Task: estimate the PBE0-D3(BJ) on r2SCAN+rVV10 geometries result for the reaction B-O + HCl → B-Cl + H-O of one molecule with one B-O bond in BPSG (Si28B6P4O75 model, Si:B:P = 14:3:2) (one typical scissile bond of 1.35 Å, first coordination shell of the attacked B: 3 O, of the leaving O: 1 B and 1 Si subtending 142°) (remark: the same calculation in r2SCAN+rVV10 missed its lab check on reaction energies; the glass is a bond-switching model).
Answer: reaction energy (from the free gas and the empty glass, negative if favourable) 0.55 eV